We ran AM05 on Mg3Y2Mn [#123] and found that its net moment is 0.57 μB/atom.

When TaNiCo4 [#216] is calculated with r²SCAN+rVV10, the net moment is 1.03 μB/atom.

We ran HSE06 on TiCo2Al2 [#139] (at 6 GPa) (remark: doubtful: it relaxed to a cell whose proportions differ from the given one's by over 8%) and found that its net moment is 0.68 μB/atom.

When Cs2VF4 [#139] is calculated with LDA, the net moment is 0.00 μB/atom.

We ran LDA on NaFeO3 [#167] (on the lattice of NaRuO3) and found that its net moment is 0.00 μB/atom.

When YFeO3 [#167] is calculated with vdW-DF-C09, the net moment is 0.67 μB/atom.

When SrVZnF6 [#149] is calculated with LDA, the net moment is 0.33 μB/atom.

When V3Cu [#223] is calculated with PBEsol+SOC, the net moment is 0.19 μB/atom.

When TaFeNi2 [#139] is calculated with LDA, the net moment is 0.41 μB/atom.

When Co3Ag2Sn [#12] is calculated with PBEsol+SOC, the net moment is 0.82 μB/atom.

When Rh2Co3Ni [#12] (+2% uniaxial strain along [001]) is calculated with PBEsol, the net moment is 1.08 μB/atom.

When LiFeCl4 [#65] is calculated with PBE0, the net moment is 0.00 μB/atom.